{"formula": "Au₆AgSn", "sg": "P6̄m2", "case": "neutral vacancy on the Au sublattice (site 2 of 2), 24-atom cell, from the pure elements", "xc": "hybrid DFT (HSE06)", "remark": "doubtful: it includes the strain energy of another functional's geometry", "defect formation energy [eV]": 0.38}
{"formula": "PdNiCu(1 1 0) slab", "sg": "I4mm", "case": "3.7 Å film", "xc": "MACE-MPA-0 (machine-learned potential)", "specific surface energy [J m⁻²]": 1.52}
{"formula": "Fe₄Ni₃", "sg": "R3m", "xc": "DFT (r2SCAN)", "magnetization M [μB/atom]": 1.91}
{"formula": "ScTi₃(0 0 1) slab", "sg": "Cmcm", "case": "9.3 Å film", "xc": "DFT-LDA", "average DOS within approximately ±0.2 eV of the Fermi level [states/eV per atom]": 1.580}
{"formula": "GeSiN₂O", "sg": "Pmm2", "xc": "MVS", "calculated largest spacing between adjacent energy levels near the Fermi level [eV]": 4.782, "calculated occupied-unoccupied gap [eV]": 4.782}
{"formula": "Cs2H2SSe", "sg": "P-1", "xc": "hybrid DFT (HSE06)", "strong-absorption edge at α = 10 × 10⁴ cm⁻¹ [eV]": 4.642, "reflectivity R(λ = 589 nm) [%]": 7.371, "n(589 nm)": 1.745, "589 nm extinction coefficient": 0.000, "n(193 nm)": 1.907, "193 nm extinction coefficient": 0.443}
{"formula": "MoAl(0 0 1) slab", "sg": "Fd3̄m", "case": "9.3 Å film", "xc": "hybrid DFT (HSE06)", "work function [eV]": 3.98}
{"formula": "CrRh₂Co", "sg": "I4/mmm", "xc": "DFT (r2SCAN)", "length of lattice vector a [Å]": 3.791, "lattice parameter c [Å]": 7.223}
{"formula": "Cu₂GeSe₃ (copper germanium selenide)", "sg": "P31m", "case": "neutral vacancy on the Ge sublattice, 36-atom cell, from the pure elements", "xc": "r²SCAN+SOC", "remark": "doubtful: it includes the strain energy of another functional's geometry", "defect formation energy [eV]": -0.22}
{"formula": "Sc₃TiIr₄", "sg": "P4/mmm", "xc": "BLYP", "average DOS within approximately ±0.2 eV of the Fermi level [states/eV per atom]": 0.472}
{"formula": "Sc₃Ni₂Ga(1 1 0) slab", "sg": "P4/mmm", "case": "11.2 Å film", "xc": "DFT (PBEsol)", "calculated band-gap energy [eV]": 0.00}
{"formula": "GaAlAs₂", "sg": "P3m1", "case": "Sn replacing Ga (site 1 of 3), 1 in 12", "xc": "DFT (r2SCAN)", "length of lattice vector a [Å]": 4.028, "lattice parameter c [Å]": 19.81, "⟨dNN⟩ (dopant site, 4-fold coordination) [Å]": 2.628, "volume change per atom [%]": 1.596}
{"formula": "LiHfZrN3", "sg": "C2/m", "xc": "DFT (PBEsol)", "remark": "doubtful: it relaxed to a cell whose proportions differ from the given one's by over 8%", "cell volume per atom [Å³ per atom]": 11.5}
{"formula": "Ba₂Fe₂OSe₂F₂(1 0 0) slab", "sg": "I4/mmm", "case": "6.2 Å film", "xc": "DFT (r2SCAN)", "specific surface energy [J m⁻²]": 0.82}
{"formula": "BeCdSe₂", "sg": "Pna2₁", "xc": "hybrid DFT (HSE06)", "cell volume per atom [Å³ per atom]": 22.2}
{"formula": "U2Ru2Sn", "sg": "P4/mbm", "case": "(100) surface, 11.2 Å film", "xc": "hybrid DFT (HSE06)", "average DOS within approximately ±0.2 eV of the Fermi level [states/eV per atom]": 0.529}
{"formula": "Ga7As4Sb3", "sg": "Cm", "case": "neutral Ga vacancy (site 3 of 7), 28-atom cell, from the pure elements", "xc": "r²SCAN-L", "remark": "doubtful: it includes the strain energy of another functional's geometry", "defect formation energy [eV]": 2.68}
{"formula": "Mg₃ZnO₄(1 0 0) slab", "sg": "Imm2", "case": "5.2 Å film", "xc": "DFT (r2SCAN)", "specific surface energy [J m⁻²]": 1.32}
{"formula": "Cs3RbTl2Cl10", "sg": "Pmm2", "xc": "PET-MAD-S 1.6 (machine-learned potential)", "remark": "doubtful: the cell and its end members may not have kept one structure", "mixing energy relative to Cs₂TlCl₅ and Rb₂TlCl₅ in the I4mm structure [meV/atom]": 0.946}
{"formula": "beta-tungsten silicide", "case": "Co replacing Si, 1 in 18", "xc": "DFT (r2SCAN)", "length of lattice vector a [Å]": 4.627, "lattice parameter c [Å]": 6.479, "⟨dNN⟩ (dopant site, 10-fold coordination) [Å]": 2.555, "volume change per atom [%]": -0.005}
{"formula": "RhAuSn₂(101̄0) slab", "sg": "P3̄m1", "case": "10.8 Å film", "xc": "vdW-DF3-opt2", "average DOS within approximately ±0.2 eV of the Fermi level [states/eV per atom]": 0.501}
{"formula": "In7Te10", "sg": "R32", "xc": "r²SCAN+rVV10", "ΔHf [eV atom⁻¹]": -0.42}
{"formula": "CaMgAl", "sg": "P-62m", "case": "Cd substituting for Al (next to 6 Ca and 3 Mg), 1 in 9", "xc": "DFT-LDA", "remark": "doubtful: it includes the strain energy of another functional's geometry", "energy of substitution [eV]": -0.15}
{"formula": "MnGa₂O₄ (manganese gallium oxide)", "sg": "C2/m", "case": "(1 1 0) surface plane, 14.3 Å film", "xc": "DFT (r2SCAN)", "remark": "not the ground state", "specific surface energy [J m⁻²]": 1.09}
{"formula": "PtNi₃Si₄(0 0 1) slab", "sg": "P2₁/m", "case": "11.3 Å film", "xc": "DFT (PBEsol)", "specific surface energy [J m⁻²]": 1.95}
{"formula": "InAl3AsSb3", "sg": "Cm", "xc": "r²SCAN+SOC", "hole effective mass (harmonic mean over directions) [m₀]": 0.156}
{"formula": "BaCuPS₄", "sg": "I4̄", "case": "neutral vacancy on the P sublattice, 28-atom cell", "xc": "DFT (r2SCAN)", "average displacement of first-nearest-neighbor atoms away from the defect site [Å]": -0.269, "maximum host-atom displacement Δr_max [Å]": 2.252}
{"formula": "Mg₂CuInS₄(1 0 0) slab", "sg": "I4̄2m", "case": "11.2 Å film", "xc": "HSEsol", "remark": "doubtful: it includes the strain energy of another functional's geometry", "specific surface energy [J m⁻²]": 1.24}
{"formula": "Cd₆S₂Se₃Te", "sg": "Pm", "case": "neutral Cd interstitial, 24-atom cell", "xc": "DFT (r2SCAN)", "calculated largest spacing between adjacent energy levels near the Fermi level [eV]": 0.492, "calculated occupied-unoccupied gap [eV]": 0.000}
{"formula": "MgMnIn₄Se₈", "sg": "R3m", "case": "Bi replacing Se (next to 3 In and 1 Mg), 1 in 16", "xc": "DFT-LDA", "remark": "not the ground state", "average DOS within approximately ±0.4 eV of the Fermi level [states/eV per atom]": 0.242, "near-EF spin polarization [%]": 43.66, "net spin magnetic moment per cell [Bohr magnetons]": 9.283, "largest atomic spin magnetic moment [Bohr magnetons]": 4.580}
{"formula": "WTiO4", "sg": "P21", "case": "(001) surface, 5.1 Å film", "xc": "PBEsol+DMFT", "calculated band-gap energy [eV]": 0.52}
{"formula": "Mg₂Pd₂Ga₃", "sg": "C2/m", "xc": "DFT (PBEsol)", "average DOS within approximately ±0.2 eV of the Fermi level [states/eV per atom]": 0.267, "isotropic shear modulus μ (Hill approximation) [GPa]": 44.83, "E_VRH [GPa]": 115.8, "ν (Hill average)": 0.292, "longitudinal sound velocity vl (polycrystalline) [km/s]": 4.791, "shear sound speed (polycrystalline) [km/s]": 2.598}